Computed values

[vdW-DF-C09] CuPtSr (space group P-6m2) (remark: without LO-TO splitting): highest Γ-point phonon frequency = 224 1/cm
[DFT (PBEsol)] Ta2P (space group P-62m) (remark: without LO-TO splitting): highest Γ-point phonon frequency = 467 1/cm